Computed values

a-SiO2 slab with 4.1 surface OH per nm², reaction O-H* + GeCl4 → O-GeCl3* + HCl, cell footprint 1.45 nm², gas pressure set to 10 Pa by transition-state theory on HSE06-D3(BJ)//r2SCAN+rVV10 (remark: not checked against measurements; one patch of a glass that a learned potential made; the slab has a lower form) -> Arrhenius activation energy for desorption of the gaseous product at 250 °C 0.28 eV, common logarithm of k_des in s⁻¹ for the volatile product at 250 °C 12.5